Computed values

transition state for conversion of MoCl4 and HCOOH into Mo(HCOO)Cl3 and HCl by homogeneous vapor-phase protonolysis, reaction in the triplet state | ωB97X-D3(BJ) | absolute value of the imaginary frequency 111 cm⁻¹ | net charge of the first reactant fragment from Hirshfeld population analysis 0.11 e | integrated spin density on the atoms of reactant 1 1.93
saddle point for the gas-phase In(CH3)3 + H → In(CH2)(CH3)2 + H2 abstraction reaction, doublet-state reaction | ωB97X-D3(BJ) | absolute value of the imaginary frequency 1452 cm⁻¹ | net charge of the first reactant fragment from Hirshfeld population analysis 0.03 e | integrated spin density on the atoms of reactant 1 0.59
saddle point of the gas-phase MoOF4 + Si(NH2)4 → MoO(NH2)F3 + SiF(NH2)3 reaction, singlet path; second reactant: a molecular model of an amino group; surface modeled: silicon nitride | ωB97X-D3(BJ) | absolute value of the imaginary frequency 191 cm⁻¹ | net charge of the first reactant fragment from Hirshfeld population analysis -0.08 e
first-order saddle point along the gas-phase oxidative-addition pathway from RhCl(PF3)2 + HCl to RhHCl2(PF3)2, on the singlet potential energy surface | ωB97X-D3(BJ) | absolute value of the imaginary frequency 811 cm⁻¹ | net charge of the first reactant fragment from Hirshfeld population analysis 0.10 e
transition state of the gas-phase oxidative addition MoCp2 + H2O → MoHCp2(OH), reaction in the triplet state | ωB97X-D3(BJ) | absolute value of the imaginary frequency 921 cm⁻¹ | net charge of the first reactant fragment from Hirshfeld population analysis 0.34 e | integrated spin density on the atoms of reactant 1 1.66
first-order saddle point on the gas-phase addition pathway from WO2Cl2 + CH4 to W(CH3O)(OH)Cl2, on the singlet potential energy surface | ωB97X-D3(BJ) | absolute value of the imaginary frequency 704 cm⁻¹ | additional inter-reactant W–C bond distance 3.24 angstrom | Mayer bond index of the additional W–C bond joining the two reactants 0.29 | net charge of the first reactant fragment from Hirshfeld population analysis -0.15 e
transition state of the gas-phase reaction MoOF4 + Si(NH2)4 → MoO(NHSi(NH2)3)F3 + HF, singlet path; second reactant: a molecular model of an amino group; surface modeled: silicon nitride | ωB97X-D3(BJ) | absolute value of the imaginary frequency 574 cm⁻¹ | net charge of the first reactant fragment from Hirshfeld population analysis -0.11 e
transition state of the gas-phase oxidative addition Pt(acac)2 + SiH4 → PtH(SiH3)(acac)2, singlet path; acac: acetylacetonate | ωB97X-D3(BJ) | absolute value of the imaginary frequency 288 cm⁻¹ | net charge of the first reactant fragment from Hirshfeld population analysis 0.04 e
transition state of the gas-phase oxygen transfer VOCl3 + CO → VCl3 + CO2, on the singlet potential energy surface | ωB97X-D3(BJ) (remark: spin-contaminated) | absolute value of the imaginary frequency 873 cm⁻¹ | additional inter-reactant V–C bond distance 3.00 angstrom | Mayer bond index of the additional V–C bond joining the two reactants 0.13 | net charge of the first reactant fragment from Hirshfeld population analysis -0.10 e | magnitude of the net spin population on the first reactant's atoms 0.41
the transition state of the gas-phase addition MoOF4 + BH3 → MoH(BH2O)F4, singlet path, step 1 of 2 | ωB97X-D3(BJ) | absolute value of the imaginary frequency 175 cm⁻¹ | additional inter-reactant Mo–B bond distance 2.83 angstrom | Mayer bond index of the additional Mo–B bond joining the two reactants 0.14 | net charge of the first reactant fragment from Hirshfeld population analysis 0.16 e
activated complex in the gas-phase reaction between HN(CH3)2 and cyclic OSiH2OSiH2OSiH2OSiH2 yielding CH3N(CH3)SiH2OSiH2OSiH2OSiH2OH, singlet path; second reactant: a molecular model of a siloxane ring of four Si; surface modeled: silica | ωB97X-D3(BJ) | absolute value of the imaginary frequency 144 cm⁻¹ | net charge of the first reactant fragment from Hirshfeld population analysis 0.37 e
TS(Ti(CH3)Cl3 + SiH4 → Ti(SiH3)Cl3 + CH4, gas-phase silylation), on the singlet potential energy surface | ωB97X-D3(BJ) | absolute value of the imaginary frequency 1030 cm⁻¹ | additional inter-reactant Ti–H bond distance 1.76 angstrom | Mayer bond index of the additional Ti–H bond joining the two reactants 0.31 | net charge of the first reactant fragment from Hirshfeld population analysis -0.04 e
the transition state of the gas-phase protolysis AlH(CH3)2 + HCOOH → Al(HCOO)(CH3)2 + H2, singlet path | ωB97X-D3(BJ) | absolute value of the imaginary frequency 808 cm⁻¹ | additional inter-reactant Al–H bond distance 2.21 angstrom | Mayer bond index of the additional Al–H bond joining the two reactants 0.15 | net charge of the first reactant fragment from Hirshfeld population analysis -0.02 e
saddle point for the gas-phase MoCl5 + Zn(C2H5)2 → Mo(C2H5)Cl4 + Zn(C2H5)Cl ligand-exchange reaction, doublet-state reaction | ωB97X-D3(BJ) | absolute value of the imaginary frequency 69 cm⁻¹ | net charge of the first reactant fragment from Hirshfeld population analysis 0.12 e | integrated spin density on the atoms of reactant 1 0.99
saddle point for the gas-phase TaF5 + SiH2I2 → TaF4I + SiH2FI ligand-exchange reaction, on the singlet potential energy surface | ωB97X-D3(BJ) | absolute value of the imaginary frequency 138 cm⁻¹ | net charge of the first reactant fragment from Hirshfeld population analysis -0.09 e
transition state of the gas-phase reaction Ru(C2H5)Cp(CO)2 + cyclo[OSiH2OSiH2OSiH2OSiH2] → Ru(OSiH2OSiH2OSiH2OSiH2CH2CH3)Cp(CO)2, singlet path; second reactant: a molecular model of a siloxane ring of four Si; surface modeled: silica | ωB97X-D3(BJ) | absolute value of the imaginary frequency 156 cm⁻¹ | net charge of the first reactant fragment from Hirshfeld population analysis 0.57 e
TS for the abstraction Ga(C2H5)3 + OH → Ga(C2H4)(C2H5)2 + H2O in the gas phase, doublet-state reaction | ωB97X-D3(BJ) | absolute value of the imaginary frequency 1255 cm⁻¹ | additional inter-reactant Ga–O bond distance 1.98 angstrom | Mayer bond index of the additional Ga–O bond joining the two reactants 0.64 | net charge of the first reactant fragment from Hirshfeld population analysis 0.14 e | integrated spin density on the atoms of reactant 1 0.91
transition state for conversion of SiHCl3 and HI into SiHCl2I and HCl by homogeneous vapor-phase protonolysis, on the singlet potential energy surface | ωB97X-D3(BJ) | absolute value of the imaginary frequency 380 cm⁻¹ | net charge of the first reactant fragment from Hirshfeld population analysis 0.07 e
the transition state of the gas-phase ligand exchange Rh(C2H4)2Cp + AlH3 → RhH(C2H4)2 + AlH2Cp, singlet path, step 1 of 2 | ωB97X-D3(BJ) | absolute value of the imaginary frequency 246 cm⁻¹ | additional inter-reactant Rh–Al bond distance 2.98 angstrom | Mayer bond index of the additional Rh–Al bond joining the two reactants 0.19 | net charge of the first reactant fragment from Hirshfeld population analysis 0.26 e
the transition state of the gas-phase addition MoO2Cl2 + HCHO → Mo(HCOO)(OH)Cl2, singlet path, step 1 of 2 | ωB97X-D3(BJ) | absolute value of the imaginary frequency 420 cm⁻¹ | additional inter-reactant Mo–O bond distance 2.14 angstrom | Mayer bond index of the additional Mo–O bond joining the two reactants 0.54 | additional inter-reactant O–C bond distance 1.86 angstrom | Mayer bond index of the additional O–C bond joining the two reactants 0.37 | net charge of the first reactant fragment from Hirshfeld population analysis -0.04 e
transition state of the gas-phase ligand exchange Ru(Me-amd)2(CO)2 + SiH2Cl2 → Ru(Me-amd)Cl(CO)2 + SiH2ClN(C(CH3)(NCH3))(CH3), singlet path; Me-amd: N,N'-dimethylacetamidinate | ωB97X-D3(BJ) | absolute value of the imaginary frequency 99 cm⁻¹ | net charge of the first reactant fragment from Hirshfeld population analysis 0.44 e
transition state of the gas-phase reaction Si(CH3)3(NHSi(CH3)3) + cyclo[CH2SiH2CH2SiH2] → Si(CH3)3(CH2SiH2CH2SiH2NHSi(CH3)3), singlet path; second reactant: a molecular model of a carbosilane ring of two Si; surface modeled: a low-k organosilicate | ωB97X-D3(BJ) | absolute value of the imaginary frequency 171 cm⁻¹ | net charge of the first reactant fragment from Hirshfeld population analysis 0.25 e
activated complex in the gas-phase conversion of Al(CH3)3 and SiF(OH)(OSiH3)2 into Al(OSiF(OSiH3)2)(CH3)2 and CH4, singlet path; second reactant: a molecular model of a silanol beside a fluoride; surface modeled: silica | ωB97X-D3(BJ) | absolute value of the imaginary frequency 1078 cm⁻¹ | additional inter-reactant Al–H bond distance 1.83 angstrom | Mayer bond index of the additional Al–H bond joining the two reactants 0.14 | net charge of the first reactant fragment from Hirshfeld population analysis -0.01 e
TS for the abstraction SiH3CH3 + OH → SiH3CH2 + H2O in the gas phase, doublet-state reaction | ωB97X-D3(BJ) | absolute value of the imaginary frequency 888 cm⁻¹ | additional inter-reactant C–O bond distance 2.53 angstrom | Mayer bond index of the additional C–O bond joining the two reactants 0.12 | net charge of the first reactant fragment from Hirshfeld population analysis 0.08 e | integrated spin density on the atoms of reactant 1 0.38
first-order saddle point along the gas-phase oxidative-addition pathway from Rh(CH2CHCH2)(CO)2 + CH3CH2I to Rh(CH2CHCH2)(C2H5)I(CO)2, on the singlet potential energy surface | ωB97X-D3(BJ) | absolute value of the imaginary frequency 464 cm⁻¹ | net charge of the first reactant fragment from Hirshfeld population analysis 0.03 e
saddle point for the gas-phase CrO2Cl2 + Al(CH3)3 → CrO2(CH3)Cl + Al(CH3)2Cl ligand-exchange reaction, on the singlet potential energy surface | ωB97X-D3(BJ) | absolute value of the imaginary frequency 112 cm⁻¹ | additional inter-reactant O–Al bond distance 2.00 angstrom | Mayer bond index of the additional O–Al bond joining the two reactants 0.40 | net charge of the first reactant fragment from Hirshfeld population analysis 0.10 e
transition state of the gas-phase reaction HfCp2Cl2 + HOSiH2OSiH2OH → Hf(OSiH2OSiH2OH)CpCl2 + CpH, singlet path, step 1 of 2; path: direct proton transfer from the second OH; second reactant: a molecular model of a pair of neighbouring silanols; surface modeled: silica | ωB97X-D3(BJ) | absolute value of the imaginary frequency 1090 cm⁻¹ | additional inter-reactant Hf–O bond distance 2.16 angstrom | Mayer bond index of the additional Hf–O bond joining the two reactants 0.58 | additional inter-reactant C–H bond distance 1.87 angstrom | Mayer bond index of the additional C–H bond joining the two reactants 0.15 | net charge of the first reactant fragment from Hirshfeld population analysis -0.07 e
saddle point for the gas-phase SiHCl3 + BH3 → SiH2Cl2 + BH2Cl ligand-exchange reaction, on the singlet potential energy surface | ωB97X-D3(BJ) | absolute value of the imaginary frequency 198 cm⁻¹ | additional inter-reactant Si–B bond distance 2.25 angstrom | Mayer bond index of the additional Si–B bond joining the two reactants 0.30 | net charge of the first reactant fragment from Hirshfeld population analysis 0.11 e
saddle point of the gas-phase MoOCl4 + SiH(OSiH3)3 → MoH(O)Cl3 + SiCl(OSiH3)3 reaction, singlet path; second reactant: a molecular model of a hydride; surface modeled: silica | ωB97X-D3(BJ) | absolute value of the imaginary frequency 116 cm⁻¹ | additional inter-reactant Mo–Si bond distance 3.13 angstrom | Mayer bond index of the additional Mo–Si bond joining the two reactants 0.23 | net charge of the first reactant fragment from Hirshfeld population analysis 0.09 e
transition state for conversion of Ga(CH3)3 and CH3OH into Ga(CH3O)(CH3)2 and CH4 by homogeneous vapor-phase protonolysis, on the singlet potential energy surface | ωB97X-D3(BJ) | absolute value of the imaginary frequency 1359 cm⁻¹ | additional inter-reactant Ga–H bond distance 1.86 angstrom | Mayer bond index of the additional Ga–H bond joining the two reactants 0.12 | net charge of the first reactant fragment from Hirshfeld population analysis 0.05 e
transition state of the gas-phase oxygen transfer Ru(dmbd)(CO)2 + N2O → RuO(dmbd)(CO)2 + N2, singlet path; dmbd: 2,3-dimethylbutadiene | ωB97X-D3(BJ) (remark: spin-contaminated) | absolute value of the imaginary frequency 671 cm⁻¹ | net charge of the first reactant fragment from Hirshfeld population analysis 0.30 e | magnitude of the net spin population on the first reactant's atoms 0.58
activated complex in the gas-phase reaction between HfCl4 and cyclic OSiH2OSiH2OSiH2 yielding Hf(OSiH2OSiH2OSiH2Cl)Cl3, singlet path; second reactant: a molecular model of a siloxane ring of three Si; surface modeled: silica | ωB97X-D3(BJ) | absolute value of the imaginary frequency 67 cm⁻¹ | net charge of the first reactant fragment from Hirshfeld population analysis 0.07 e